First-principles data

When the reactant complex of the gas-phase reaction HN(CH3)2 + Si(O)(OSiH3)3 → CH3NHCH2 + Si(OH)(OSiH3)3 (doublet; second reactant: a molecular model of a non-bridging oxygen, which is an Si-O radical; surface modeled: silica) is calculated with ωB97M-V//ωB97X-D3(BJ) (remark: not checked against measurements), the relative enthalpy ΔH at 298 K (isolated reactants taken as zero) is -74.2 kJ mol⁻¹.